compound	symmetry	theory	result
BiSb₃O₆	No. 2	DFT (r2SCAN)	mean surface energy of the equilibrium shape 0.21 J/m²; share of the equilibrium shape on its main form of face 33 %; flatness of the equilibrium shape 2.3; elongation of the equilibrium shape 2.22; sphericity of the equilibrium shape 0.69; formation energy of a 5 nm particle -1.340 eV per atom
La₄Os(101)	No. 141	DFT (r2SCAN)	adsorption energy of whole CH4 in r2SCAN -0.13 eV